DFT results

r²SCAN run on cubic Co2ZnSi in No. 225 finished: bulk modulus = 214 GPa